First-principles data

SnTiS4 (space group P3m1), biaxially strained by -1% in the (0001) plane by HSE06+D3(BJ) -> calculated direct band gap 1.364 eV